According to PBE, the Ni-V-Al compound Ni₂VAl (Fm3̄m, no. 225) has a ΔE_f of -0.39 eV atom⁻¹.
At the an optimally tuned hybrid (PBE-based) level, LiBaAgS2 (I-4m2) shows a tuned short-range Hartree–Fock exchange fraction of 31.5 % and a spatial spread of the Wannier orbital on which the hybrid functional is tuned of 2.26 Å².
At the r2SCAN level, NpPt15Al4 (P4/m) (remark: the magnetic order is undecided) shows a magnetization M of 0.00 μ_B/atom.
At the r2SCAN level, Pd3S (Cmcm) shows a volumetric mass density of 9.24 g/cm³, a ΔE vs. competing phases of -5 meV per atom, a crystal binding energy relative to isolated atoms of 4.08 eV atom⁻¹ and a density of states at the Fermi level of 0.247 per eV per atom. In the lab, Pd3S (Ama2) shows a density of 9.58 g/cm³ (single crystal).
At the r²SCAN+U level, MnWCl₅ (manganese tungsten chloride) (P2, no. 3) shows a magnetization M of 0.00 μ_B/atom.
At the r2SCAN level, NaGeOsO₆ (P312, no. 149) shows a theoretical smallest direct band-gap energy E_g,dir of 0.45 eV.
According to PBEsol, TaCoGe (tantalum cobalt germanide) (Pnma, no. 62) (compare: structure) has a PBEsol equilibrium volume of 13.64 Å3/atom and a PBEsol formation enthalpy ΔH_f at 0 K of -0.500 eV atom⁻¹.
At the HSE06 level, CaY₂S₄ (calcium yttrium sulfide) (Pnma, no. 62) shows a theoretical band gap of 2.46 eV.